Calculated properties

* pristine TiN(100), phenol adsorbed, 1.16 nm² cell: r2SCAN+rVV10 (remark: not checked against measurements) molecular adsorption energy (negative if bound) -1.13 eV
* hydroxylated monoclinic ZrO₂ (1̄11) surface with a bridging OH density of 4.5 nm⁻², reaction [C2H3O2]* + MoO2Cl2 → Cl* + [C2H3O2]MoO2Cl* at a full inhibitor layer of acetic acid (bound by AcOH + OH* → C2H3O2* + H2O; 4.5 per nm²), less one molecule per cell,, 1.33 nm² cell, gas at 10 Pa: transition-state theory on optB88-vdW//r2SCAN+rVV10 (remark: not checked against measurements; from a constrained structure, not a true saddle; in the adsorbed product the ligand only bridges to the surface; the constraint may raise the top; the product can fall back, so it assumes a further step that takes 1 s; with estimated vibrations) log10 of the net rate per site in s⁻¹, ignoring competing reactions (250 °C) -12.9, log10 of the net rate per site in s⁻¹, ignoring competing reactions (400 °C) -10.6, log10 of the net rate per site in s⁻¹, ignoring competing reactions (550 °C) -11.2
* polar Pca2₁ HfO₂ containing In on 6.25% of cation sites together with compensating O-site vacancies on 1.56% of O sites, (001) film at -2% biaxial strain, one quasi-random Hf30In2O63 cell: DFT (r2SCAN) (remark: not checked against measurements) calculated band gap (counting any defect levels) 4.0 eV
* bare ruthenium(0001), (cyclopentadienyl)tris(dimethylamido)hafnium adsorbed on a full inhibitor layer of methanesulfonic acid (bound by MeSO3H → CH3SO3* + ½ H2; 5.7 per nm²), 1.57 nm² cell: transition-state theory on rev-vdW-DF2//r2SCAN+rVV10 (remark: not checked against measurements; with estimated vibrations) log10 of the rate constant of molecular desorption in s⁻¹ (150 °C) 12.8
* gas-phase ion-pair formation e⁻ + SiMe3(NHSiMe3) → SiMe2(NHSiMe3)⁺ + CH3⁻ + e⁻: ωB97M-V//ωB97X-D3(BJ) (remark: not checked against measurements) thermochemical threshold energy at 0 K 9.25 eV
* amorphous In-Ga-Zn oxide (In:Ga:Zn = 2:1:1), Zn atom (bonded to 4 O at 1.93 to 2.02 Å), defect-free, quenched sample 2: LAK on r2SCAN geometries (remark: such values missed their lab check; a learned potential made the glass) quadrupole coupling C_Q of ⁶⁷Zn -17.3 MHz
* first intermediate in the aqueous cleavage of the Si-O bond of C6H18O3Si3 (SMILES C[Si]1(C)O[Si](C)(C)[O:2][Si:1](C)(C)O1, between its mapped atoms) by acid hydrolysis with H3O⁺, 3 further explicit waters, etchant at 1 mol/L, associative path; at this point: adduct: B3LYP-D4/C-PCM Si-O distance (bond to the leaving group) 1.661 Å
* bare a-InGaZnO₄ surface, surface Zn atom (bonded to 3 O, and to Cl of the adsorbate; 1.6 Å below the adsorbate-free surface's top heavy atom) beside intact adsorbed TiCl4, coverage 0.86 per nm²: PBEsol ΔSCF on r2SCAN+rVV10 geometries (remark: its lab check passed, but had no case like this; one small patch, and a learned potential made the glass) core-level Zn 2p3/2 binding-energy shift (relative to the substrate's own line) 0.48 eV
* Al substituting for Ti at the coincidence interface of C54 TiSi2(001) with Si-terminated 3C-SiC(111), substituting for Ti 1.2 Å from the interface plane, one solute atom per 0.59 nm², matched at 3:7 surface cells, rotated by 10.7°, SiC strained by 1.6% and 1%, with a the shortest axis and c the longest: DFT (r2SCAN) (remark: not checked against measurements; an idealized interface, with no sites tried inside the SiC) segregation energy from a substitutional site in bulk TiSi2 (negative if bound) -1.27 eV
* Σ3 (552)/(112)[11̄0] asymmetric tilt grain boundary in CsCl-type RuAl: RPBE (remark: not checked against measurements) grain boundary energy 1.435 J/m²
* one N2 molecule on free-standing monolayer h-BN with a triangular nine-atom hole (six B and three N) whose 9 rim atoms each carry one H, in its physisorption well: HSE06-D3(BJ) on r2SCAN+rVV10 geometries calculated gap between the filled and empty levels at Γ (in a periodic sheet of 96 atoms) 4.64 eV
* gas-phase dissociation SbMe⁻ → Sb⁻ + CH3: ωB97M-V//ωB97X-D3(BJ) (remark: not checked against measurements) dissociation energy at 0 K 2.06 eV
* (101)-oriented α-cristobalite SiO₂ with a single-silanol surface concentration of 4.9 × 10¹⁴ cm⁻², O atom (in C6H19GaHfN3O2; bonded to H and Ga; accepting an H bond from O) of the adsorbed product of the step Ga-O-H* + Hf(NMe2)4 → Ga-O-Hf(NMe2)3* + HNMe2 (earlier: GaMe3 binds at O-H and loses Me as CH4, then H2O replaces the grafted group's Me with OH, releasing CH4 (twice)), coverage 0.61 per nm²: r2SCAN ΔSCF on r2SCAN+rVV10 geometries (remark: not checked against measurements; the product may have lower forms) core-level O 1s binding-energy shift (relative to O bonded to 2 H in gaseous H2O) -1.96 eV, initial-state part of the O 1s shift (relative to O bonded to 2 H in gaseous H2O) 0.42 eV, final-state (screening) part of the O 1s shift (relative to O bonded to 2 H in gaseous H2O) -2.38 eV
* elementary step RhCl* → Rh* + Cl* on the (110) surface of RhAl with mixed Al/Rh termination: harmonic transition-state theory on RPBE//rev-vdW-DF2 log10 of the forward rate constant in s⁻¹ (200 °C) 11.4, log10 of the forward rate constant in s⁻¹ (300 °C) 11.6, log10 of the forward rate constant in s⁻¹ (400 °C) 11.7, log10 of the backward rate constant in s⁻¹ (300 °C, per site at unit coverages) 11.0
* tantalum metal (space group Im3̄m), unsupported 1.17-nm-thick nanosheet with (110) faces, made, 5 atomic layers, with 6.5 Cl atoms/nm² adsorbed in an ordered layer on the top face: PBEsol + non-self-consistent spin-orbit coupling on rescaled r2SCAN geometries density of states at the Fermi level (per atom of the conductor) 1.29 states/(eV atom)
* zinc-blende indium(III) phosphide (space group F4̄3m), Asᵢ, with the pure elements as reservoirs: rev-vdW-DF2 with HSE06 band edges (remark: a lower state may be missing; the guest may have taken a host atom's site; not checked against measurements) formation energy with Fermi level in mid gap 2.85 eV, most stable charge with Fermi level in mid gap 1 e
* hafnium monocarbide (space group Fm3̄m), vacancy-mediated migration of Cu, on Hf's site, paired with a vacancy of Hf: DFT (r2SCAN) (remark: not checked against measurements; a lower path may be missing; activation energies built on it missed their lab check) migration barrier (in all three dimensions) 4.78 eV, top of the highest hop in which the guest moves (above the lowest guest-vacancy pair) 3.92 eV
* ZnO in its bulk form (space group P63mc), etch reaction ZnO(s) + 2 HCl(g) + THF(g) → ZnCl2(THF)(g) + H2O(g): rev-vdW-DF2//r2SCAN+rVV10 (remark: only r2SCAN+rVV10 has a lab check's verdict) overall reaction energy per atom removed -0.82 eV
* freestanding (011)-oriented nonpolar Pbcn HfO₂ thin film with a thickness of 5 cation layers, indexed on a 4.9 × 5.7 × 5.2 Å cell, bare: r2SCAN+rVV10 (remark: not checked against measurements; it may have no barrier to the lower form; only metastable) polar displacement of the cations relative to the anions in the film's middle (in-plane magnitude) 0.045 Å, polar displacement of the cations relative to the anions in the film's middle (out-of-plane magnitude) 0.000 Å
* wurtzite AlN with In on 41.7% of the cation sites, stress-free, one quasi-random Al28In20N48 cell, uniform polarization reversal through the layered hexagonal structure: DFT (PBEsol) (remark: the same calculation in r2SCAN+rVV10 missed its lab check; real films switch at far lower fields) intrinsic coercive field from the path's steepest slope (forward) 32.9 MV/cm, intrinsic coercive field from the path's steepest slope (backward) 33.6 MV/cm
* vanadium trialuminide (space group I4/mmm), vanadium-on-Al antisite defect, site of multiplicity 2 and symmetry 4/mmm, D022 structure: PBEsol + dilute-defect thermodynamics with r2SCAN vibrations (remark: not checked against measurements) log10 of the equilibrium concentration per lattice site at 400 °C (stoichiometric crystal) -9.1, log10 of the equilibrium concentration per lattice site at 400 °C (0.2 at.% excess Al) -17.5, log10 of the equilibrium concentration per lattice site at 400 °C (0.2 at.% excess V) -2.7
* diamond cubic Si (space group Fd-3m), Ga on Si's site next to a vacancy of Si, charge -1, spin 1, about C3v symmetry, nucleus: Si with 3 Si at 2.37 Å, with the most spin, mean of 3 alike: hybrid DFT (HSE06) net spin on the atom (in its Voronoi cell) 0.390 electrons, net s spin on the atom (in its PAW sphere) 0.051 electrons, net p spin on the atom (in its PAW sphere) 0.121 electrons
* Si(GeH₃)₂F-GeH₃ + CH3C(O)OOH reaction in water (Si-Ge bond oxidation, cluster model of SiGe), 3 further explicit waters, etchant at 1 mol/L, multistep oxidation: r2SCAN-D4/SMD//B3LYP-D4 (remark: this method missed its lab check; the change with temperature is unreliable; ωB97M-V's barriers for Ge and SiGe are far above those from measured etch rates) log10 of the Eyring rate per bond in s⁻¹ (80 °C, 1 mol/L of etchant) 5.3
* gaseous SnH2(OMe2), name: (dimethyl ether)dihydridotin: PBE0-D3(BJ)//ωB97X-D3(BJ) (remark: not checked against measurements) vertical ionization energy 7.79 eV, adiabatic ionization energy 7.25 eV, adiabatic electron affinity (the anion is in loosely held pieces) 0.83 eV, anion vertical detachment energy (the anion is in loosely held pieces) 1.42 eV